crystal  system  method  remark  log10 of the backward rate constant in s⁻¹ (300 °C, per site at unit coverages)
the reaction CH3CH2I* → CH2CH2I* + H* on Mo(110) precovered with 5.3 Br per nm²  1.12 nm² cell  harmonic transition-state theory on RPBE//rev-vdW-DF2  the layer rearranges into a higher form than its reference, and a lower one may exist; an adsorbed state may be short-lived; the saddle is mainly another motion than the bond's breaking; further bonds break past the saddle  13.1